Formula  Case  Functional  Remark  ¹⁷O C_Q [MHz]  Asymmetry parameter of the nuclear quadrupole interaction
InGaZnO4 in the amorphous state  O atom (bonded to 1 In and 2 Ga; 3.85 Å from the defect) at interstitial H (charge -1; as a hydroxyl; nearest metals Ga at 2.7 Å, In at 2.8 Å, In at 2.8 Å, Zn at 2.9 Å and In at 2.9 Å)  r2SCAN  such values missed their lab check; a learned potential made the glass; it may ionize in a larger cell; metals trap two of the electrons, and in HSE06 such forms are almost never as stable as charge +1  5.50  0.15